single gas-phase pair of neutral Ti and Bi atoms, energies in the center-of-mass system, collision at zero impact parameter, lowest state found | scalar-relativistic CCSD(T) (remark: not checked against measurements) | distance of closest approach at 300 eV: 0.904 angstrom | distance of closest approach at 1000 eV: 0.655 angstrom | distance of closest approach at 3000 eV: 0.4663 angstrom